We ran r²SCAN on HfZr₂Co₃ (space group P-3m1) (remark: doubtful) and found that its c44 is 74.54 GPa, its max. atomic spin moment ms is 1.462 μ_B, its Poisson's ratio (Voigt–Reuss–Hill average) is 0.277, its longitudinal wave velocity of the polycrystalline aggregate is 5.086 km/s, its transverse sound velocity vt of the polycrystalline aggregate is 2.825 km/s and its elastic Debye temperature θD is 369.3 K. We ran r²SCAN on a (10-10)-oriented YRhIn surface (space group P-62m) (film thickness 12.8 Å) and found that its surface energy per unit area is 1.35 J/m^2. When a (100)-oriented WCrB₂ surface (space group I4₁md) (film thickness 6.0 Å) is calculated with r²SCAN, the WF is 4.66 eV. When Ag substituting for Rh in La₂Rh₃Ni (space group R-3m) (1 out of 12) is calculated with HISS, the N(E) within ~0.4 eV of EF is 0.475 states/eV per atom. When Sn substituting for Sb in Ca₄InSb (space group P4/mmm) (1 out of 4) is calculated with r²SCAN+D3(BJ)-ATM, the N(E) within ~0.4 eV of EF is 0.455 states/eV per atom. We ran PBEsol on a (100)-oriented Cd₂SnSiP₄ surface (space group I-4) (film thickness 11.5 Å) and found that its surface energy per unit area is 0.83 J/m^2. When a (001)-oriented SrAg₂AlSe₄ surface (space group I222) (film thickness 11.7 Å) is calculated with PBEsol, the calculated E_gap is 0.00 eV. We ran EV93 on o-SiP₂ (space group Pnma) (remark: doubtful) and found that its conduction-band effective mass is 0.37 m₀. When Ge substituting for As (site 1 of 2) in Ga₅As₃Se₃ (space group Pmm2) (1 out of 12) is calculated with HSE06, the calculated largest Eg near the Fermi energy is 1.356 eV and the calculated energy of the lowest unoccupied state relative to the highest occupied state is 0.000 eV. As measured, undoped Ga2.5As1.5Se1.5 (alloy, sphalerite, F-43m) has a band gap of 1.6 eV (conductivity and Hall vs temperature). We ran PBEsol on S substituting for O in ZrSiO₄ (space group I4₁/amd) (1 out of 32) (remark: doubtful: the cell isn't fully relaxed) and found that its energy of substitution is 5.13 eV. When Ga₇CoN₈ (space group P4/mmm) (dopants on mutually distant sites) is calculated with B3PW91 (remark: doubtful: a hybrid seldom loses a moment, so this one has probably kept a false state from its start), the calculated largest Eg near the Fermi energy is 1.170 eV, the calculated energy of the lowest unoccupied state relative to the highest occupied state is 1.170 eV, the total spin moment per cell is 0.000 μ_B and the max. atomic spin moment ms is 0.004 μ_B. We ran r²SCAN on MgHgSn2As4 (space group I-4) and found that its a is 6.127 Å and its lattice parameter c is 11.96 Å.